Cr4Ga2CN (space group P-3m1, trigonal) by r²SCAN → d_NN(Cr–C) 2.02 Å, d_NN(Cr–N) 2.03 Å, d_NN(Cr–Ga) 2.65 Å
La4P2Cl3 (space group P-3m1, trigonal) by r2SCAN+rVV10 → occupation n_5d per La atom 2.0, centre of gravity of the occupied La 5d states with respect to the Fermi energy -3.03 eV, occupation n_4f per La atom 0.2, centre of gravity of the occupied La 4f states with respect to the Fermi energy -2.49 eV, occupation n_3p per P atom 3.7, centre of gravity of the occupied P 3p states with respect to the Fermi energy -2.84 eV
Ba-Sr-In compound BaSr8In2 (space group C2/m, monoclinic) by r²SCAN → C11 17.1 GPa, C12 13.2 GPa, C13 8.1 GPa, C22 24.8 GPa, C23 12.2 GPa, C33 24.7 GPa
Sr-Au-In compound Sr2Au3In5 (space group Cmc21, orthorhombic) by r²SCAN → ħω_p 3.72 eV, root-mean-square Fermi velocity 5.80 ×10⁵ m/s, product of resistivity and mean free path 22.1 ×10⁻¹⁶ Ω m², lowest Drude plasma frequency 2.61 eV, highest plasma frequency ω_p in any direction 4.63 eV, ρλ product along the best axis 15.0 ×10⁻¹⁶ Ω m²
InGaAlSb3 (space group Imm2) by r2SCAN+rVV10 → bulk modulus B 53 GPa
RbUSe2F (space group P21/m, monoclinic) by r2SCAN+rVV10 → ⟨V_Bader⟩(Rb) 28.1 Å^3, ⟨V_Bader⟩(U) 20.5 Å^3, ⟨V_Bader⟩(Se) 40.5 Å^3, ⟨V_Bader⟩(F) 17.0 Å^3
cesium strontium lead chloride Cs2SrPbCl6 (space group Fm-3m, cubic) by r2SCAN+rVV10 → convex hull distance ΔE_hull 39 meV/atom, cohesive energy E_c 3.68 eV/atom, mass per unit volume 3.59 g/cm³, SOC-corrected formation energy -2.204 eV/atom
Li3(NH3)12AsSe4 (space group I-43m, cubic) by r2SCAN+rVV10 → atomic volume 9.6 Å³/atom